Computed values

crystal, case, method, remark, core-level Si 2p binding-energy shift (relative to the mean line inside the 4H-SiC without the defect) [eV]
nitrided SiO2 on the polar faces of 4H-SiC, Si atom (bonded to 3 O at 1.60 to 1.62 Å and 1 N at 1.86 Å; 2.4 Å from the defect's centre; 2.6 Å into the amorphous SiO2 from the interface at the Si face (0001) of 4H-SiC) at interstitial H (charge +1; 1.4 Å into the amorphous SiO2 from the interface at the Si face (0001) of 4H-SiC) in a stack, r2SCAN ΔSCF on HSE06 geometries, atoms' shifts narrowly missed their lab check; one small model of the interface; the frozen core made Si's shifts 12% too large in test molecules; includes this model's interface dipole, 3.37